| Compound | System | Theory | Remark | Average bond length in cation layer 1 from the surface (averaged over both surfaces) [Å] | Average bond length in cation layer 2 from the surface (averaged over both surfaces) [Å] | Average bond length in cation layer 3 from the surface (averaged over both surfaces) [Å] | Average bond length in cation layer 4 from the surface (averaged over both surfaces) [Å] |
|---|---|---|---|---|---|---|---|
| isolated slab with 8 metal-atom layers built from bulk P42/nmc ZrO2 in the (100) orientation | Miller indices referred to a 3.6 × 3.6 × 5.2 Å cell, 5 H2O adsorbed per 37 Å² surface cell on each side | r2SCAN+rVV10 | not checked against measurements | 2.117 | 2.162 | 2.158 | 2.158 |